DFT results

Calculations on a pair made of a carbon substitutional and a sulfur substitutional (C_{Si}–S_{Si}) in diamond cubic silicon (Fd-3m) (charge +1, spin 1/2, about C3v symmetry, nucleus: Si with 4 Si at 2.35 to 2.36 Å, 4.01 Å from the atom with the most spin, mean of 3 alike) with HSE06 hybrid DFT (remark: sensitive to the k-mesh) yield a spin density integrated over the atom's Voronoi cell of -0.001 electrons, an integrated s spin density inside the atomic PAW sphere of -0.001 electrons and a net p-electron spin within the atom's projector augmented-wave sphere of -0.001 electrons. With r²SCAN on HSE06 geometries, we obtain for Al on Si's site next to interstitial C in 4H-SiC (P63mc) (4H polytype, charge 0, spin 1/2, on the quasi-cubic site of Si, about Cs symmetry, nucleus: C with 1 C at 1.28 Å, 2 Si at 1.80 to 1.98 Å and 1 Al at 2.17 Å, part of the defect and with the most spin, mean of 2 alike) a spin density integrated over the atom's Voronoi cell of 0.283 electrons. With PBEsol on HSE06 geometries, we obtain for a vacancy of Ge next to a vacancy of Ge in diamond-cubic Ge (Fd-3m) (at the measured lattice, charge -2, spin 1, about C2h symmetry, nucleus: Ge with 4 Ge at 2.45 to 2.46 Å, 6.19 Å from the atom with the most spin, mean of 4 alike) (remark: the ground state is unsure; probably depends on the cell's size) a spin density integrated over the atom's Voronoi cell of 0.010 electrons. With r²SCAN on HSE06 geometries, we obtain for P on Si's site in α-quartz SiO2 (P3221) (charge 0, spin 1/2, about C2 symmetry, nucleus: Si with 4 O at 1.60 to 1.63 Å, 3.06 Å from the atom with the most spin, mean of 2 alike) (remark: this charge is never the stable one) a spin density integrated over the atom's Voronoi cell of 0.001 electrons. With PBEsol on HSE06 geometries, we obtain for interstitial C in zinc-blende SiGe (F-43m) (an ordered alloy, charge -1, spin 1/2, about Cs symmetry, nucleus: Si with 1 C at 1.78 Å and 3 Ge at 2.37 to 2.49 Å, 3.07 Å from the atom with the most spin) a spin density integrated over the atom's Voronoi cell of 0.017 electrons. With HSE06 hybrid DFT, we obtain for an yttrium dopant on a hafnium site (Y_{Hf}) in m-hafnia (charge +1, spin 1, about C1 symmetry, nucleus: Y with 7 O at 2.17 to 2.36 Å, part of the defect, 2.36 Å from the atom with the most spin) (remark: a lower, rearranged state exists) a spin density integrated over the atom's Voronoi cell of -0.002 electrons, a net p-electron spin within the atom's projector augmented-wave sphere of 0.001 electrons, a d-orbital spin population in the atom's PAW sphere of -0.005 electrons and a f component of the site's PAW-sphere spin magnetisation of 0.002 electrons. With HSE06 hybrid DFT, we obtain for a tantalum dopant on a silicon site (Ta_{Si}) in beta-silicon nitride (charge 0, spin 1/2, about Cs symmetry, nucleus: Si with 4 N at 1.69 to 1.74 Å, 3.04 Å from the atom with the most spin, mean of 2 alike) a spin density integrated over the atom's Voronoi cell of 0.012 electrons, an integrated s spin density inside the atomic PAW sphere of 0.005 electrons, a net p-electron spin within the atom's projector augmented-wave sphere of 0.007 electrons and a d-orbital spin population in the atom's PAW sphere of 0.001 electrons. With HSE06 hybrid DFT, we obtain for a lanthanum dopant on a hafnium site (La_{Hf}) in HZO (HfZrO4) (Pc) (polar orthorhombic phase, Hf and Zr in alternate (001) planes, charge 0, spin 1/2, about C1 symmetry, nucleus: Hf with 7 O at 2.09 to 2.20 Å, 2.13 Å from the atom with the most spin) (remark: a lower, rearranged state exists; the defect's images may have set the spin's place) a spin density integrated over the atom's Voronoi cell of -0.007 electrons, a net p-electron spin within the atom's projector augmented-wave sphere of -0.001 electrons and a d-orbital spin population in the atom's PAW sphere of -0.007 electrons.